G0W0@ωB97X-D3(BJ)//ωB97X-D3(BJ) predicts that gaseous Y(NH2)(NEtMe)2 (name: amidobis(ethylmethylamido)yttrium) (remark: not checked against measurements) has a binding energy of occupied level 13, counted from the highest, with levels of like energy grouped of 15.0 eV, a binding energy of occupied level 14, counted from the highest, with levels of like energy grouped of 15.3 eV, a binding energy of occupied level 15, counted from the highest, with levels of like energy grouped of 15.6 eV, a binding energy of occupied level 16, counted from the highest, with levels of like energy grouped of 18.9 eV, a binding energy of occupied level 17, counted from the highest, with levels of like energy grouped of 21.0 eV and a binding energy of occupied level 18, counted from the highest, with levels of like energy grouped of 23.7 eV.
G0W0@ωB97X-D3(BJ)//ωB97X-D3(BJ) predicts that gaseous WOCl4(NCMe) (name: (acetonitrile)tetrachlorooxotungsten) (remark: not checked against measurements) has a binding energy of occupied level 13, counted from the highest, with levels of like energy grouped of 17.0 eV, a binding energy of occupied level 14, counted from the highest, with levels of like energy grouped of 17.3 eV, a binding energy of occupied level 15, counted from the highest, with levels of like energy grouped of 18.7 eV, a binding energy of occupied level 16, counted from the highest, with levels of like energy grouped of 24.4 eV, a binding energy of occupied level 17, counted from the highest, with levels of like energy grouped of 25.1 eV and a binding energy of occupied level 18, counted from the highest, with levels of like energy grouped of 26.1 eV.
G0W0@ωB97X-D3(BJ)//ωB97X-D3(BJ) gives gaseous CoF(NH2) (name: amidofluorocobalt) (remark: not checked against measurements) a binding energy of occupied level 13, counted from the highest, with levels of like energy grouped of 14.4 eV, a binding energy of occupied level 14, counted from the highest, with levels of like energy grouped of 14.8 eV, a binding energy of occupied level 15, counted from the highest, with levels of like energy grouped of 14.9 eV, a binding energy of occupied level 16, counted from the highest, with levels of like energy grouped of 16.0 eV, a binding energy of occupied level 17, counted from the highest, with levels of like energy grouped of 16.5 eV and a binding energy of occupied level 18, counted from the highest, with levels of like energy grouped of 16.6 eV.
G0W0@ωB97X-D3(BJ)//ωB97X-D3(BJ) predicts that gaseous WFCl5 (name: pentachlorofluorotungsten) (remark: not checked against measurements) has a binding energy of occupied level 13, counted from the highest, with levels of like energy grouped of 25.4 eV, a binding energy of occupied level 14, counted from the highest, with levels of like energy grouped of 26.1 eV and a binding energy of occupied level 15, counted from the highest, with levels of like energy grouped of 36.6 eV.
G0W0@ωB97X-D3(BJ)//ωB97X-D3(BJ) predicts that gaseous BCl2(NMe3) (name: dichloro(trimethylamine)boron) (remark: not checked against measurements) has a binding energy of occupied level 13, counted from the highest, with levels of like energy grouped of 15.5 eV, a binding energy of occupied level 14, counted from the highest, with levels of like energy grouped of 15.5 eV, a binding energy of occupied level 15, counted from the highest, with levels of like energy grouped of 17.3 eV, a binding energy of occupied level 16, counted from the highest, with levels of like energy grouped of 18.5 eV, a binding energy of occupied level 17, counted from the highest, with levels of like energy grouped of 21.6 eV and a binding energy of occupied level 18, counted from the highest, with levels of like energy grouped of 24.1 eV.
G0W0@ωB97X-D3(BJ)//ωB97X-D3(BJ) predicts that gaseous Co(vtms)(CO)2(NO) (name: dicarbonyl(nitrosyl)(vinyltrimethylsilane)cobalt) (remark: not checked against measurements; spin-contaminated) has a binding energy of occupied level 13, counted from the highest, with levels of like energy grouped of 11.0 eV, a binding energy of occupied level 14, counted from the highest, with levels of like energy grouped of 11.4 eV, a binding energy of occupied level 15, counted from the highest, with levels of like energy grouped of 11.5 eV, a binding energy of occupied level 16, counted from the highest, with levels of like energy grouped of 13.8 eV, a binding energy of occupied level 17, counted from the highest, with levels of like energy grouped of 13.8 eV and a binding energy of occupied level 18, counted from the highest, with levels of like energy grouped of 14.2 eV.
G0W0@ωB97X-D3(BJ)//ωB97X-D3(BJ) predicts that gaseous BiPh (name: phenylbismuth) (remark: not checked against measurements) has a binding energy of occupied level 13, counted from the highest, with levels of like energy grouped of 15.3 eV, a binding energy of occupied level 14, counted from the highest, with levels of like energy grouped of 16.4 eV, a binding energy of occupied level 15, counted from the highest, with levels of like energy grouped of 16.9 eV, a binding energy of occupied level 16, counted from the highest, with levels of like energy grouped of 17.5 eV, a binding energy of occupied level 17, counted from the highest, with levels of like energy grouped of 18.5 eV and a binding energy of occupied level 18, counted from the highest, with levels of like energy grouped of 19.5 eV.